Simulation summary

Q: What does r2SCAN give for ordered Cd0.8Zn0.2S (R3m)?
A: The cell volume per atom is 24 Å³ per atom.